Computed values

Q: What does PET-OMAD-S (machine-learned potential) give for C1 Se1 Y2 [P6$_3$/mmc, hexagonal]?
A: The wavenumber of the lowest-lying optical phonon at the Brillouin zone centre (negative if imaginary) is 68.56 cm^-1.